With rev-vdW-DF2, we obtain for the band of the antisymmetric C-H stretch of CH3 bonded to N (the highest in wavenumber of 3 such; 3 modes per cell) at the reacting site after the step Hf-O-H* + SiH(NMe2)3 → Hf-O-SiH(NMe2)2* + HNMe2 (earlier: HfCl4 binds at O-H and loses Cl as HCl, then H2O replaces the grafted group's Cl with OH, releasing HCl (three times)) on α-cristobalite SiO2(101) with 4.9 single silanols per nm² (1.6 nm² cell) (remark: the product may have lower forms) a mean length of the stretching bonds of 1.099 Å.